Calculated properties

compound  space group  system  theory  remark  magnetic moment [μ_B/atom]
Mn$_{3}$Fe$_{6}$Ni$_{4}$Pd$_{2}$  P$\bar{1}$  with the lattice vectors of Mn$_{3}$Fe$_{6}$Co$_{2}$Ni$_{4}$  r2SCAN  -  2.1
Rh$_{2}$Co$_{3}$  I4/mmm  -  LDA  -  0.9
ZrCrPt6  P4/mmm  -  r2SCAN  -  0.4
ordered MnSe$_{0.5}$Te$_{0.5}$  Pmmn  +1% (001) biaxial strain  HSE06  not the ground state  2.5
Mn2Ga2Si  P-3m1  spins alternating (11-20) planes  vdW-DF2  -  0.0
Rb$_{2}$MoOCl$_{5}$  I4mm  +1% (110) biaxial strain  PBEsol  -  0.1
TaRuAgO$_{6}$  P312  -  PBEsol  -  0.2
RbCuMnTe$_{2}$  I$\bar{4}$m2  uniaxial strain ε = -1.2% along [001]  SCAN+rVV10  -  1.0
MnIr$_{2}$Ge  Fm$\bar{3}$m  -  r2SCAN  -  1.3
HfZrFe$_{7}$  Cm  -  r2SCAN  -  1.7
Hf2Ir5Mn  Amm2  -  BEEF-vdW  -  0.4
Cs$_{2}$KCrF$_{6}$  Fm$\bar{3}$m  -  DD-r2SCANH  -  0.3
Ru$_{3}$Si  Fm$\bar{3}$m  -  PBEsol  -  0.4
RuGaO3  R-3  on the lattice of RuAlO3  PBEsol  -  0.2
BaSrMn$_{4}$O$_{6}$  C2/m  -  PBEsol  -  1.5
IrRhNiAg  Cmm2  -  r2SCAN  -  0.5
MoRuIrO$_{6}$  P$\bar{3}$m1  P$\bar{3}$m1 ordering, 33% unlike pairs  r2SCAN  not the ground state  0.2
Na2MnTeO6  R3  spins alternating (10-10) planes  HSE06  -  0.0
CdMnSe$_{2}$  Cm  +0.8% (001) biaxial strain  r2SCAN  -  0.0
KIn$_{2}$TiCl$_{6}$  R3  uniaxial strain ε = -2% along [1$\bar{1}$00]  r2SCAN  -  0.1
C$_{2}$CuN$_{2}$Se$_{2}$  C2/m  -  LDA  -  0.1
FeNi$_{5}$  Pmmm  strained +3.38% in shear between [001] and [010]  LDA  -  0.9
MnCo$_{2}$Pb  Fm$\bar{3}$m  with the lattice vectors of MnCo$_{2}$Sn  OFR2  -  1.3
ErAuZn$_{4}$  F$\bar{4}$3m  -  HSE06  -  0.5